compound  symmetry  system  functional  remark  CBM depth below vacuum [eV]
CaZrP2 (calcium zirconium phosphide)  R3m  (11-20) surface plane, 9.4 Å thick film  optB86b-vdW  -  4.06
ordered Mg0.2Cd0.4Hg0.4Se  I-4m2  (1 0 0) surface plane, 8.6 Å thick film  PBEsol  -  4.57
Ca2SnO4 (calcium tin oxide)  Pbam  (1 0 0) surface plane, 5.7 Å thick film  r²SCAN  -  3.45
MgSnO2 (magnesium tin oxide)  Pmm2  two-dimensional (2D) nanosheet, 2 ML  SCAN+rVV10  doubtful  2.14
Ge5Si  P21/m  (0 1 0) surface plane, film thickness: 8.0 Å, termination: H  SCAN  -  3.27
BaSiF6  Fm-3m  (1 1 0) surface plane, 12.1 Å thick film  LDA  -  2.63
BaCu2Sb2Se6  P-1  (0 1 0) surface plane, 20.4 Å thick film  HISS  -  4.58
ordered Cd0.4Hg0.2Zn0.4Se  R3m  (11-20) surface plane, 4.2 Å thick film  SG4  -  3.69
β-OsP4  P-1  (001) surface, 18.7 Å film  TASK  -  4.21
MgCu2Se2 (magnesium copper selenide)  R-3m  (10-11) surface plane, 10.0 Å thick film  vdW-DF-cx  -  4.56
ordered BiSbSe0.5S0.5Te2  -  two-dimensional (2D) nanosheet  PBEsol  -  4.43
Rb4IrO4 (rubidium iridium oxide)  I4/m  (1 0 0) surface plane, 8.2 Å thick film  r2SCAN+D3(BJ)-ATM  not the ground state  1.06
anatase-type TaNO  -  (1 0 0) surface plane, 7.8 Å thick film  HSEsol+SOC  -  4.13
BaSnNb2O8 (barium tin niobium oxide)  C2/m  (1 0 0) surface plane, 9.0 Å thick film  r2SCAN+SOC  -  4.28
orthorhombic perovskite YInO3  -  (0 0 1) surface plane, 10.9 Å thick film  r2SCAN+D3(BJ)  -  3.38
K2SrZn2S4 (potassium strontium zinc sulfide)  C2/m  (0 1 0) surface plane, 8.0 Å thick film  r²SCAN  -  2.40